First-principles data

Within DFT-r2SCAN, MgNiGe [F-43m] is found to have a bulk modulus of 99 GPa.
monoclinic Tl2Sn2S5 [C2/c, no. 15] was studied in r2SCAN+rVV10, where its bulk modulus equals 35 GPa.
Within DFT-r2SCAN, ZrNi2Zn3 [P6/mmm] is found to have a bulk modulus of 142 GPa.
orthorhombic Ta2WReB6 [Amm2, no. 38] was studied in DFT-PBE, where its bulk modulus equals 318 GPa.
orthorhombic NaTlS3 [Cmc2_1, no. 36] (no spin) was studied in r2SCAN+rVV10, where its bulk modulus equals 28 GPa.
BaMg4GeSi2 [P4/mmm] was studied in DFT-r2SCAN, where its bulk modulus equals 55 GPa.
rhombohedral TbH2Br [R-3m, no. 166] was studied in r2SCAN+rVV10, where its bulk modulus equals 41 GPa.
Within DFT-r2SCAN, tetragonal W2NiC2 [I4/mmm, no. 139] (no spin) is found to have a bulk modulus of 278 GPa.